DFT results

TASK predicts that Ga$_{4}$AlBN$_{6}$ (space group R3) (uniaxial strain ε = -2% along [0001]) has a computed band gap of 4.09 eV.
PET-OMat-S+D3(BJ) (machine-learned potential) predicts that BaIn2P2 (space group R-3m) has a bulk modulus K of 52 GPa.
evGW@r2SCAN gives InGa$_{2}$AlSb$_{4}$ (space group P$\bar{4}$2m) ((001) biaxial strain, ε = -1%) a computed band gap of 0.97 eV.
r2SCAN+D3(BJ)-ATM predicts that Sr$_{4}$B$_{2}$O$_{6}$BrCl (space group P3m1) has a ΔE$_{f}$ of -3.07 eV atom⁻¹.
LDA (VWN) gives hexagonal close-packed nickel a net magnetization of 0.62 Bohr magnetons per atom. Experimentally, Ni (Fm-3m) has a saturation moment per atom of 0.6 μB (bulk value).
DFT-LDA gives Sr$_{2}$Cd$_{4}$AlInSi$_{2}$ (space group C2) a DOS within ~0.2 eV of E$_{F}$ of 0.234 states/eV per atom.
vdW-DF3-opt1 gives laitakarite (Bi$_{4}$Se$_{3}$) ((0001) biaxial strain, ε = +3%) (remark: without LO-TO splitting) a top zone-centre optical mode of 148 cm⁻¹.
r2SCAN+D3(BJ) predicts that AlBPSb (space group P3m1) (+2% biaxial strain in the (0001) plane) has an E$_{strain}$ of 10.30 meV per atom and a mean biaxial stress (tension positive) of 4.305 GPa.
PET-OMAD-S (machine-learned potential) gives Sr$_{3}$Zn$_{3}$Bi$_{2}$AsH$_{3}$ (space group R3) a speed of sound (shear waves, polycrystal) of 2.004 km/s and a Debye temperature from elastic constants of 242.0 K.
PET-OMat-S (machine-learned potential) gives In$_{3}$Ga$_{3}$N$_{5}$As (space group P3m1) (remark: doubtful: the cell is unstable against strain in DFT) an elastic stiffness constant C$_{11}$ of 181.7 GPa, an elastic stiffness constant C$_{12}$ of 74.57 GPa, an elastic stiffness constant C$_{13}$ of 30.73 GPa, an elastic stiffness constant C$_{33}$ of 109.7 GPa and an elastic stiffness constant C$_{44}$ of -25.44 GPa.
r2SCAN meta-GGA gives tantalum pentoxide (space group Cmmm) a ΔE$_{f}$ of -3.07 eV atom⁻¹. As measured, Ta2O5 (phase not stated) has a formation enthalpy of -2050 kJ/mol (293 K).
rev-vdW-DF2 gives 3R-tantalum diselenide (shear strain of +1.5% between the [1$\bar{1}$00] and [11$\bar{2}$0] directions) (remark: without LO-TO splitting) a top zone-centre optical mode of 246 cm⁻¹.
r2SCAN meta-GGA gives Na2AuCl (space group Fm-3m) a ΔE$_{f}$ of -0.97 eV atom⁻¹.
GGA-PBEsol predicts that CV$_{2}$ (space group P$\bar{3}$m1) (uniaxial strain ε = -1.2% along [11$\bar{2}$0]) has a DOS within ~0.2 eV of E$_{F}$ of 0.519 states/eV per atom, an E$_{strain}$ of 1.767 meV per atom and a uniaxial tensile stress (negative in compression) of -4.471 GPa.
DD-r2SCANH gives CdZn$_{3}$Se$_{2}$Te$_{2}$ (space group Cm) a computed band gap of 1.82 eV.
N12-SX gives 1T-titanium diselenide (uniaxial strain ε = +2.4% along [11$\bar{2}$0]) a DOS within ~0.2 eV of E$_{F}$ of 0.079 states/eV per atom.
r2SCAN meta-GGA predicts that SrGeCl$_{6}$ (space group Fm$\bar{3}$m) has a density of 2.234 g cm⁻³, an average nearest-neighbor distance of 2.371 angstrom, a unit-cell parameter a of 10.35 angstrom and a first-shell ⟨d⟩ at the Cl site of 2.299 angstrom.
GGA-PBEsol predicts that MgRhZn (space group I4mm) (remark: without LO-TO splitting) has a top zone-centre optical mode of 294 cm⁻¹.
GW (G0W0@HSE06) gives BaGeTeO6 (space group P-6c2) a computed band gap of 6.22 eV.
r2SCAN meta-GGA predicts that Ag$_{3}$TiF$_{7}$ (space group R3m) (uniaxial strain ε = -2% along [11$\bar{2}$0]) has a low-frequency dielectric constant of 9.1.
GGA-PBEsol gives ordered Ga$_{0.75}$Al$_{0.25}$P (space group Cm) (remark: without LO-TO splitting) a top zone-centre optical mode of 458 cm⁻¹.
HSE06 hybrid DFT gives SbSeO (space group I4/mmm) (in the unit cell of SbSO) a softest optical mode frequency at q = 0 (negative if unstable) of -81.51 cm⁻¹.
r2SCAN meta-GGA predicts that CrMn$_{2}$Ru (space group Fm$\bar{3}$m) has a softest optical mode frequency at q = 0 (negative if unstable) of 138.2 cm⁻¹.
GGA-PBEsol gives CuTa2Sb3 (space group P-4m2) (on the lattice of CuZr2Sb3) (remark: without LO-TO splitting) a top zone-centre optical mode of 160 cm⁻¹.